Computed values

Ge–O bond-breaking reaction in the etching of SiGe oxide by aqueous HF with H3O⁺, modeled by the Ge(OH)3-OSiH3 cluster, microsolvated by 3 additional H2O, c(preassociated etchant) = 1 mol/L, associative path
functional: DLPNO-CCSD(T)/CBS//B3LYP-D4 plus ωB97M-V/SMD solvation
remark: this method missed its lab check
Gibbs energy of activation at 25 °C taken as the largest increase from the reactants or any preceding minimum: 47.4 kJ mol⁻¹
log10(k_Eyring/s⁻¹) per bond at 25 °C with 1 mol/L pre-associated etchant: 4.5

gaseous Mo(NCMe), name: (acetonitrile)molybdenum
functional: ωB97X-D3(BJ)
zero-point energy correction: 1.264 eV
lowest harmonic vibrational frequency: 102 cm-1
maximum harmonic wavenumber ν̃_max: 3146 cm-1

dissociative (e,2e) ionization of gas-phase Fe(CO) to Fe⁺ and neutral CO
functional: CCSD(T)//ωB97X-D3(BJ)
remark: not checked against measurements; a large triples correction; a ground state's spin is unsure; the neutral has a lower form
thermochemical reaction threshold ΔE(0 K): 7.96 eV

Cl/Si(100)-(2×1) (two Cl per dimer, one on each atom), one impact of a neutral 35 eV Ar atom, incident along the normal, aimed at a point 0.1 Å from the highest atom, which is Cl, on a line that passes 0.10 Å from Cl 1.9 Å above the top and 0.67 Å from Si at the top, slab at 0 K, at the moment of the greatest force on the projectile
functional: RPBE on r²SCAN geometries
remark: not checked against measurements; one trajectory, not a mean
potential energy U, with U = 0 for the slab at rest and the projectile infinitely far away: 18.80 eV

amorphous Si2N2O surface model with NH2, OH and NH groups at respective areal densities of 1.7, 3.4 and 3.4 nm⁻², reaction O-H* + BCl3 → O-BCl2* + HCl, lateral cell area 1.18 nm², under 10 Pa of gas
functional: transition-state theory on HSE06-D3(BJ)//r²SCAN+rVV10
remark: r2SCAN+rVV10 missed its lab check on sticking probabilities; a lower path may exist; a proton moves first, over the path's highest saddle; includes a surface proton's move; its edge-sharing tetrahedra may be unusually reactive; one patch of a glass that a learned potential made; the adsorbed by-product has given its proton to another atom; the slab has a lower form
log10 of the net rate per site in s⁻¹ at 150 °C, for this reaction in the absence of competing ones: 4.4
log10 of the net rate per site in s⁻¹ at 250 °C, for this reaction in the absence of competing ones: 4.3
log10 of the net rate per site in s⁻¹ at 350 °C, for this reaction in the absence of competing ones: 4.3
log10 of the net rate per site in s⁻¹ at 450 °C, for this reaction in the absence of competing ones: 4.2

zincite (zinc(II) oxide), F dopant on an O site (F_O), charge state +1
functional: GGA-PBEsol
F-Zn bond length (3 nearest Zn atoms): 2.16 Å
radial force constant kr between F and each of its 3 nearest Zn neighbours: 0.8 eV/Å²
F–Zn distance (4th nearest Zn atom): 2.20 Å
bond-stretching force constant k between F and its 4th closest Zn atom: 0.5 eV/Å²

reaction Al(C2H5)3* + Ti(N(CH3)2)2Cl2* → Al(C2H5)3Cl* + Ti(N(CH3)2)2Cl* on Al-terminated γ-TiAl(110)
functional: harmonic transition-state theory on r²SCAN+rVV10//rev-vdW-DF2
remark: the same calculation in rev-vdW-DF2 missed its lab check on barriers; close to its periodic image, so may depend on the cell's size; the slab's lower magnetic state isn't used; further bonds break past the saddle
log10 of the forward rate coefficient in s⁻¹ per surface site at 200 °C, for unit coverages of the reactants: 1.4
log10 of the forward rate coefficient in s⁻¹ per surface site at 300 °C, for unit coverages of the reactants: 3.4
log10 of the forward rate coefficient in s⁻¹ per surface site at 400 °C, for unit coverages of the reactants: 4.8
log10 of the backward rate constant in site⁻¹ s⁻¹ at 300 °C and unit coverages: 4.2

gas-phase reaction SiH3I → SiH2I + H
functional: ωB97M-V//PBE0-D3(BJ)
bond dissociation enthalpy (BDE) at 298 K: 377.5 kJ mol⁻¹
reaction Gibbs energy, ΔrG, at T = 298 K and p = 1 bar: 340 kJ mol⁻¹
reaction Gibbs energy, ΔrG, at T = 500 K and p = 1 bar: 314 kJ mol⁻¹
reaction Gibbs energy, ΔrG, at T = 700 K and p = 1 bar: 287 kJ mol⁻¹

a free-standing (110) film of 4 cation layers cut from rutile (P42/mnm) SnO2, 2×1 cell, with 2 × (O replaced by 2 F) on each face per 43 Å² cell
functional: r²SCAN+rVV10
remark: not checked against measurements; the k-mesh can miss a band edge
ionisation potential averaged over the two faces: 9.93 eV
electron affinity referenced to the mean vacuum level of the two surfaces: 7.80 eV
calculated band gap (counting any surface states): 2.1 eV

ruthenium (0001) bearing a complete H adlayer in the fcc positions, N atom (in NH2; bonded to 2 H, and to 2 Ru of the surface) of reacted NH (turned into NH2 (with H from the slab, on Ru)), adsorption density 0.99 nm⁻²
functional: r²SCAN on r²SCAN+rVV10 geometries
remark: other products may be lower
ground-state q_Bader(N): -1.14 e
N Bader charge (core-hole state, incl. hole charge): -1.20 e
adsorbate Bader electron gain in the core-hole state (overstates charge transfer): 0.64

HfCuSi (space group Pnma), r2SCAN structure, axes b < a < c
functional: HSE
G/A (ballistic) across (111): 0.386 ×10¹⁵ S/m²

CoCl2(10-14) surface, reaction Co(HCOO)2* → Co vacancy + Co(HCOO)2(g) at a top Co atom (originally bonded to 5 Cl), 1.49 nm^2 surface supercell
functional: RPBE//r²SCAN+rVV10
remark: not checked against measurements; its electronic state is in doubt
desorption energy of the etching product: 0.43 eV

(201) twin domain boundary in β-Ga2O3
functional: GGA-PBEsol
remark: from thin grains and few k-points, so it can be tenths of an eV off; may depend on the cell's size
topmost occupied level with respect to the bulk VBM: 0.26 eV
lowest empty level referenced to the bulk CBM: 0.01 eV

dissociation of adsorbed BF into adsorbed B and F on Mo(321)
functional: r²SCAN+rVV10//rev-vdW-DF2
remark: not checked against measurements
reaction energy with each species adsorbed separately: -0.65 eV

adlayer of atomic Si on Si-terminated tetragonal WSi2(112), cell cross-section 1.24 nm^2
functional: r²SCAN+rVV10//rev-vdW-DF2
remark: not checked against measurements
average formation energy per adsorbate at a coverage of 0.8 nm⁻², relative to gas-phase SiH4 and H2: -0.06 eV
average formation energy per adsorbate at a coverage of 2.4 nm⁻², relative to gas-phase SiH4 and H2: -0.07 eV
average formation energy per adsorbate at a coverage of 4.8 nm⁻², relative to gas-phase SiH4 and H2: -0.13 eV
average formation energy per adsorbate at a coverage of 12.1 nm⁻², relative to gas-phase SiH4 and H2: 0.03 eV

interstitial O in amorphous In-Ga oxide (In:Ga = 1:1), at a site where it rests at charge 0 as a peroxide ion, with O bonded to In at 2.17 Å, In at 2.19 Å, and O bonded to Ga at 1.96 Å, Ga at 2.20 Å, In at 2.29 Å
functional: HSE
remark: a learned potential made the glass; not checked against measurements, and a related check on crystals missed; the RPA puts such levels lower in energy; one site in one model
E_CBM - E(2-/0): 0.98 eV

pristine surface of amorphous InGaZnO4, surface Ga atom (bonded to 3 O, and to N of the adsorbate; 1.9 Å below the adsorbate-free surface's top heavy atom) beside reacted Ti(NMe2)4 (split into C6H18N3Ti (on O and Zn) and C2H6N (on Ga)), adsorption density 0.86 nm⁻²
functional: r²SCAN on r²SCAN+rVV10 geometries
remark: one small patch, and a learned potential made the glass; other products may be lower
ground-state q_Bader(Ga): 1.80 e
Ga Bader charge (core-hole state, incl. hole charge): 2.18 e

wurtzite AlN with Sc on 16.7% of the cation sites, (0001) film at -1% biaxial strain, one quasi-random Al40Sc8N48 cell, uniform polarization reversal through the layered hexagonal structure
functional: DFT-LDA
remark: not checked against measurements
switching barrier Eb: 368.0 meV per formula unit
end-point energy difference of the switching path (final minus initial) at fixed dopant arrangement: 1.1 meV per formula unit

surface-bound SiF on the mixed Co/Si-terminated (110) plane of CoSi2, cell cross-section 1.21 nm^2
functional: rev-vdW-DF2
work function at a coverage of 7.4 per nm²: 6.28 eV
average QTAIM (Bader) charge per adsorbate at 7.4 nm⁻²: 0.07 e
work function at a coverage of 9.9 per nm²: 6.24 eV
average QTAIM (Bader) charge per adsorbate at 9.9 nm⁻²: 0.16 e
work function at a coverage of 10.7 per nm²: 6.27 eV
average QTAIM (Bader) charge per adsorbate at 10.7 nm⁻²: 0.15 e

initially bare α-MoO3(010), after replacing 7.0 O per nm² by 2 F each, 1.29 nm² cell
functional: HSE06//r²SCAN+rVV10
remark: a rebuilt layer, which a real surface needn't reach; the slab may be too thin
VBM of the upper half of the slab vs. vacuum: -8.96 eV
local LUMO energy in the slab's upper half (vacuum level as zero): -5.50 eV

amorphous SiO2 with 4.1 OH per nm², reaction [C4H9O3P]H* + RuO4 → [C4H9O3P]ORuO2(OH)* at a full inhibitor layer of butylphosphonic acid (bound by BuPO3H2 + OH* → PC4H10O3* + H2O; 3.4 per nm²), less one molecule per cell,, 1.45 nm² cell
functional: HSE06-D3(BJ)//r²SCAN+rVV10
remark: not checked against measurements; one patch of a glass that a learned potential made; the slab has a lower form
ΔEr for forming the adsorbed products from the non-interacting reactants: -2.08 eV

initially bare amorphous Al2O3, after replacing 0.9 O per nm² by 2 Cl each, reaction O(surface) + Cl2(g) → 2 Cl(surface) + 1/2 O2(g), 1.11 nm² cell
functional: RPBE//r²SCAN+rVV10
remark: not checked against measurements; a rebuilt layer, which a real surface needn't reach; one patch of a glass that a learned potential made
mean energy of reaction for building up this coverage from zero: -1.17 eV

the reaction Mo(C6H6)2* → Mo(cyclo[CCHCHCHCHCH])(C6H6)* + H* on Si-terminated hexagonal MoSi2(10-11)
functional: RPBE//rev-vdW-DF2
transition-state energy relative to the adsorbed reactant: 1.83 eV
ETS relative to the gas-phase reactant: 1.60 eV

reaction Ta((CH3)3CN)(NH2)* → Ta((CH3)3CN)(NH)* + H* on N-terminated ε-TaN(10-11)
functional: optB88-vdW//rev-vdW-DF2
remark: this method puts whole depositions too far uphill
reaction energy with each species adsorbed separately: -0.68 eV

Ia-3 In2O3 with 9.5×10²⁰ Zr atoms/cm³ occupying 3.12% of the In positions, ordered neutral dopants, site CN = 6 (O neighbors), undoped-host lattice (r2SCAN), site sym. 2, w/o SOC
functional: HSE06 on r²SCAN geometries
remark: not checked against measurements; another form is close in energy, and other methods may prefer it
EF relative to the CB edge: 1.183 eV

NiAl(110) surface carrying 4.3 Cl atoms per nm² on its terrace, etch step *AlCl + *Cl → AlCl2(g) (the Al is an adatom, and takes Cl from the terrace), 0.92 nm^2 surface supercell
functional: transition-state theory on rev-vdW-DF2//r²SCAN+rVV10
remark: not checked against measurements; a higher saddle may lie on the way; the products lie above the transition state
log10 of the rate constant for crossing the barrier (in s⁻¹) at 25 °C: 11.8
log10 of the rate constant for crossing the barrier (in s⁻¹) at 250 °C: 12.1
log10 of the rate constant for crossing the barrier (in s⁻¹) at 600 °C: 12.3

B2 OsAl
functional: r²SCAN
remark: not checked against measurements
Al s contribution to the projected density of states at the Fermi level: 1 %
Al p-state weight in the summed PDOS at EF: 11 %
percentage Al d character of the projected density of states at the Fermi level: 1 %
Os s contribution to the projected density of states at the Fermi level: 2 %
Os p-state weight in the summed PDOS at EF: 3 %
percentage Os d character of the projected density of states at the Fermi level: 83 %

gaseous Ru(CO)(PF3), name: carbonyl(trifluorophosphine)ruthenium
functional: B2GP-PLYP-D3(BJ)//ωB97X-D3(BJ)
remark: not checked against measurements; a ground state's spin is unsure; spin-contaminated
vertical electron affinity (VEA): 1.07 eV

β-Ga2O3 (C2/m) with Hf on 4.17% of the Ga sites (1.6×10²¹ cm⁻³), periodic array of neutral dopants, site beside 6 O, at the undoped r2SCAN lattice, site symmetry m, no spin-orbit coupling
functional: r²SCAN
remark: the same calculation in HSE06 missed its lab check
EF − EV: 4.397 eV
blue shift of the absorption edge: 1.446 eV
optical (conductivity) effective mass of electrons: 0.490 m_0
unscreened free-carrier plasma energy: 2.11 eV

AlN(0001), with NH2 on three in four of the top Al atoms and NH3 on the rest, surface N atom (bonded to 3 H and Al; donating an H bond to Br, donating 2 H bonds to N; 0.1 Å below the adsorbate-free surface's top heavy atom) beside reacted HBr (split into Br (with no bond to the surface) and H (on N)), coverage 1.00 per nm²
functional: r²SCAN ΔSCF on r²SCAN+rVV10 geometries
remark: its lab check passed, but had no case like this; the slab has an unscreened polarization field; the slab's own field lowers the top's lines by roughly 0.55 eV against the substrate's; other products may be lower
N 1s core ionization energy (relative to the vacuum level of the surface with no adsorbate, calibrated using one experimental peak): 402.98 eV
N 1s binding energy shift relative to the substrate peak: 2.28 eV
N 1s initial-state shift vs. the substrate line: 1.24 eV

otherwise clean Ge(111)-2×2 with adatoms, reaction Cl* + H* → HCl(g) (recombinative desorption) at an adatom and the nearest rest atom (Ge-Cl and Ge-H), 1.66 nm² cell
functional: HSE06-D3(BJ)//r²SCAN+rVV10
remark: r2SCAN+rVV10 missed its lab check on barriers
activation energy Ea: 1.37 eV
reverse barrier from the adsorbed products: 0.22 eV
max(Ej − Ei) over all states i and later states j of the reaction path, including the desorbed state: 1.50 eV

baddeleyite-type hafnia, Zr–vacancy complex (Zr_Hf–V_O), O site, CN = 3 (Hf), d_avg = 2.08 Å, M = 1 μB (q = +1), 0 μB (q = 0), metastable at q = 0
functional: r²SCAN
mass-weighted atomic displacement between the relaxed +1 and 0 charge states: 3.02 amu^½ Å
maximum ionic displacement between the +1 and 0 charge states: 0.16 Å